Q: What does r2SCAN on HSE06 geometries give for Si on C's site next to a vacancy of C in C in Fd-3m (charge -1, spin 1/2, about C2h symmetry, nucleus: C with 3 C at 1.51 to 1.54 Å and 1 Si at 1.98 Å, with the most spin, mean of 4 alike) (remark: in a test radical the isotropic part was over 25% off the all-electron value)?
A: The A_iso(¹³C) is 69.2 MHz and the b(¹³C) (where A∥ = a + 2b) is 18.2 MHz.

Task: estimate the r2SCAN+rVV10 on r2SCAN geometries result for an extra Co atom in organosilicate glass (SiCOH) with one methyl group to three Si (midgap Fermi level) (remark: not checked against measurements; the glass is a bond-switching model; a higher charge may be more stable).
Answer: charge state with the lowest formation energy 1 e

Q: What does r2SCAN+rVV10 give for the etch step (*N)2(*NH)GaBr → the surface without it + GaBr(g) (GaBr leaving; once the site has reacted with 1 HBr) on (10-10) face of GaN with no preadsorbed species (cell area 0.99 nm²) (remark: it's only for a move to another site; the saddle covers only part of the step; the saddle may be that of another motion; charges from the smooth valence density)?
A: The Bader charge of the reacting Ga atom at the transition state is 1.47 e.

Task: estimate the RPBE on r2SCAN geometries result for one impact of a neutral 25 eV Ar atom on H/Si(111) at 1 ML on top Si sites with 5.2 H atoms per nm² swapped for F (incident along the surface normal, on a trajectory passing 1.28 Å from the F atom 1.6 Å above the top and 1.25 Å from the Si atom 0.1 Å below the top, substrate at 0 K) (remark: not checked against measurements; an atom ended towards the impact's periodic image; one trajectory, not a mean).
Answer: irreversible energy change: relaxed slab with the Ar and all ejecta at rest, over the untouched slab and the free projectile 9.11 eV

Q: What does ωB97X-D3(BJ) give for the gas-phase insertion InF3 + GeH2 → In(GeH2F)F2?
A: The first reactant's reacting In–F bond length is 1.92 angstrom, the Mayer bond order in reactant 1 of the In–F bond involved in the reaction is 0.91 and the In partial charge in the first reactant (Hirshfeld scheme) is 0.99 e.

Q: What does transition-state theory with Eckart tunneling on ωB97M-V//ωB97X-D3(BJ) give for the gas-phase reaction CH3C(O)OH + SiCl(OSiH3)3 → HCl + Si(OSiH3)3(OC(O)(CH3)) (second reactant: a molecular model of a chloride; surface modeled: silica) (remark: not checked against measurements)?
A: The log10 k_HPL at 100 °C (k in cm³/molecule/s) is -26.0, the log10 k_HPL at 200 °C (k in cm³/molecule/s) is -23.9, the log10 k_HPL at 300 °C (k in cm³/molecule/s) is -22.5 and the log10 k_HPL at 400 °C (k in cm³/molecule/s) is -21.5.

Task: estimate the r2SCAN meta-GGA result for Mg diffusion in the Ru bulk (remark: this method missed its lab check).
Answer: sum of migration energy and any defect formation energy 4.90 eV

Q: What does r2SCAN meta-GGA give for Ba on Hf's site next to a vacancy of O in monoclinic HfO2 in P21/c (on the O site with 3 Hf neighbours at a mean 2.08 Å, net spin 1 μB at charge -1 and 0 μB at charge -2) (remark: such values missed their lab check)?
A: The reorganisation energy λ for q = -1, starting at the q = -2 equilibrium geometry is 0.87 eV, the Huang–Rhys factor for lattice relaxation after the charge-state change -2 → -1, evaluated in charge state -1 is 26, the effective mode energy in charge state -1, one-dimensional -1/-2 configuration coordinate is 26 meV, the reorganisation energy λ for q = -2, starting at the q = -1 equilibrium geometry is 0.76 eV, the Huang–Rhys factor for lattice relaxation after the charge-state change -1 → -2, evaluated in charge state -2 is 23 and the effective mode energy in charge state -2, one-dimensional -1/-2 configuration coordinate is 24 meV.

Task: estimate the ωB97X-D3(BJ) result for the TS of the protolysis Ta(CH3)3Cl2(g) + N2H4(g) → Ta(NH2NH)(CH3)3Cl(g) + HCl(g) (singlet pathway, elementary step 2 of 2).
Answer: absolute frequency of the imaginary mode 422 cm⁻¹ and Hirshfeld fragment charge (first reactant) -0.27 e

Task: estimate the harmonic transition-state theory on rev-vdW-DF2 result for the reaction SiH2Cl2* → SiH2Cl* + Cl* on Si-terminated MnP-type RhSi(011) (axes b < a < c) precovered with 4.4 CH2CHCH2 per nm² (supercell area of 1.58 nm²) (remark: this method missed its lab check on clean surfaces' barriers; the barrier may be too high, as the path starts above the reactants' lowest state; the layer rearranges into a higher form than its reference, and a lower one may exist).
Answer: log10 of the rate constant of the forward reaction in s⁻¹ at 200 °C -14.4, log10 of the rate constant of the forward reaction in s⁻¹ at 300 °C -9.9, log10 of the rate constant of the forward reaction in s⁻¹ at 400 °C -6.8 and log10 of the reactive uptake coefficient at 300 °C, excluding site blocking by the layer -22.8

Q: What does RPBE on r2SCAN geometries give for Be_{Si} in titanium monosilicide in Pnma (rich limits from the elemental reference phases or the onset of spontaneous vacancy formation, neglecting secondary compound phases) (remark: not checked against measurements)?
A: The solution energy of Be under Ti-rich conditions, relative to bulk Be is -0.79 eV and the solution energy of Be under Si-rich conditions, relative to bulk Be is 0.69 eV.

Q: What does r2SCAN meta-GGA give for a free-standing 1.17 nm thick (001) film of TaAs in I41md (8 atomic layers, unlike faces with the top one Ta-terminated, with 8.4 F atoms/nm² adsorbed in an ordered layer on the top face, 300 K, current along the more conductive in-plane <100> axis) (remark: not checked against measurements)?
A: The ballistic Landauer conductance per width is 5.91 G₀/nm, the ballistic conductance per unit area is 0.391 ×10¹⁵ S/m², the ballistic conductance per unit area relative to bulk is 9.57 and the conductivity normalised by its bulk value at the same constant τ is 7.91.

Q: What does DFT (PBEsol) give for grain boundary diffusion of Au along the Σ5 (310)[001] symmetric tilt grain boundary in fcc Rh (remark: the same calculation in r2SCAN missed its lab check; may depend on the cell's width)?
A: The migration activation energy Em of interstitial(cy) Au parallel to [001] is 0.90 eV and the migration activation energy Em of interstitial(cy) Au parallel to [1-30] is 1.11 eV.

Task: estimate the binary-encounter-Bethe (BEB) theory on Hartree-Fock orbitals with an ωB97M-V threshold result for gaseous As(SiMe3)Cl2 (name: dichloro(trimethylsilyl)arsine) (remark: this method missed its lab check).
Answer: peak total electron-impact ionisation cross-section 21.5 Å²

Task: estimate the HISS result for Ni_{Y} in cubic yttria (Y site, CN = 6 (O), d_avg = 2.28 Å, M = 1 μB (q = -2), 0 μB (q = -3), metastable at q = -3) (remark: it has rearranged away from the named sites; a lower electronic state was found; one charge would lose its carrier to a band; one vibration describes it poorly; such values missed their lab check).
Answer: Huang–Rhys factor for lattice relaxation after the charge-state change -3 → -2, evaluated in charge state -2 50, effective mode energy in charge state -2, one-dimensional -2/-3 configuration coordinate 26 meV, Huang–Rhys factor for lattice relaxation after the charge-state change -2 → -3, evaluated in charge state -3 68 and effective mode energy in charge state -3, one-dimensional -2/-3 configuration coordinate 24 meV

Task: estimate the ωB97X-D3(BJ) result for the TS of the protolysis SiHCl2NH2(g) + NH3(g) → SiCl2(NH2)2(g) + H2(g) (singlet reaction channel).
Answer: forming H–H bond length 1.09 angstrom and Mayer bond order for the newly forming hydrogen–hydrogen bond 0.43

Task: estimate the DD-PBE0 result for interstitial hydrogen in amorphous tin zinc oxide (Sn:Zn = 1:2) (154-atom supercell, sample 4, EF at the CBM, referenced to ½H2) (remark: a learned potential made the glass; not checked against measurements; includes a lasting rearrangement of the glass).
Answer: defect formation energy at the lowest-energy site (q = -1, OH beside two trapped electrons) -0.17 eV

Task: estimate the HSE06 hybrid DFT result for vanadium (V, which isn't a vacancy) on Ge's site in rutile GeO2 in P42/mnm (charge -1, spin 1, about D2h symmetry, nucleus: O with 2 Ge at 1.84 to 1.85 Å and 1 V at 1.97 Å, 1.97 Å from the atom with the most spin, mean of 4 alike).
Answer: a_iso(¹⁷O) 3.67 MHz, ¹⁷O dipolar hyperfine coupling T (A∥ = a_iso + 2T) -0.96 MHz, net spin within the atom's Voronoi cell 0.026 electrons and integrated s spin density inside the atomic PAW sphere -0.001 electrons

Q: What does r2SCAN meta-GGA give for S diffusion along the Σ7 (321)[-111] symmetric tilt grain boundary in fcc Cu (remark: this method missed its lab check)?
A: The diffusion barrier of the S_CuV_Cu pair along [-111] is 0.94 eV and the diffusion barrier of the S_CuV_Cu pair along [1-45] is 0.94 eV.

Q: What does r2SCAN meta-GGA give for an O atom (bonded to 3 In; 2.61 Å from the defect) at an O vacancy with one H 4.1 Å away (charge -1; as H on metal; the missing O was bonded to 1 In and 2 Ga; the metals nearest to the vacant site are In at 1.6 Å, In at 1.6 Å, In at 2.9 Å, In at 3.2 Å and Ga at 3.5 Å) in amorphous In-Ga-O with In:Ga = 2:1 (remark: such values missed their lab check; a learned potential made the glass; metals trap two of the electrons, and in HSE06 such forms are almost never as stable as charge +1)?
A: The ¹⁷O NMR quadrupolar coupling parameter C_Q is 4.21 MHz and the ηQ is 0.68.

Task: estimate the harmonic transition-state theory on optB88-vdW//rev-vdW-DF2 result for SiCl4* → SiCl3* + Cl* on Co/Si-terminated CoSi(100) with 1.9 Cp/nm² preadsorbed (supercell area of 1.56 nm²) (remark: the same calculation in rev-vdW-DF2 missed its lab check on clean surfaces' barriers; DFT didn't follow the whole path; may be too fast, as any rise to the separated fragments isn't counted).
Answer: log10 of the rate constant of the forward reaction in s⁻¹ at 200 °C 8.4, log10 of the rate constant of the forward reaction in s⁻¹ at 300 °C 9.1 and log10 of the rate constant of the forward reaction in s⁻¹ at 400 °C 9.6

Q: What does PBE0-D3(BJ)//ωB97X-D3(BJ) give for the product complex of the gas-phase abstraction Cu(iPr-amd) + O → Cu(CH3CH(CH2)NC(CH3)NCH(CH3)CH3) + OH (triplet; iPr-amd: N,N'-diisopropylacetamidinate) (remark: not checked against measurements)?
A: The relative enthalpy at 298 K (vs. separated reactants) is -302.0 kJ mol⁻¹.

Q: What does r2SCAN molecular dynamics give for the recoil ejection of F from the surface of AlN(0001), with NH2 on three in four of the top Al atoms and NH3 on the rest, then modified (NH2 replaced by F: 1.0 per nm²) (one trajectory with 9.106 eV imparted along the outward normal to F lying 0.80 Å below the uppermost atom and held to the surface by 1 F-Al bond, 1.00 nm² surface cell at 0 K)?
A: The restoring force on the fluorine atom at t = 5.73 fs is 2.51 eV/Å, the restoring force on the fluorine atom at t = 11.92 fs is 1.97 eV/Å, the restoring force on the fluorine atom at t = 17.45 fs is 1.63 eV/Å, the restoring force on the fluorine atom at t = 24.54 fs is 1.43 eV/Å, the restoring force on the fluorine atom at t = 30.85 fs is 1.20 eV/Å and the restoring force on the fluorine atom at t = 38.91 fs is 0.95 eV/Å.

Task: estimate the ωB97M-V//r2SCAN+rVV10 result for the ligand transfer F* + TiCl4 → Cl* + TiFCl3, which hands Cl to a top La atom (originally bonded to 9 F; already with 2 Cl in place of as many F) on LaF3(0001) (1.33 nm² cell) (remark: not checked against measurements; other bonds change too).
Answer: ΔEr from isolated reactants to desorbed products -0.35 eV, reaction energy from the separated reactants to the adsorbed products, before desorption -1.75 eV and E_des of the gaseous product 1.40 eV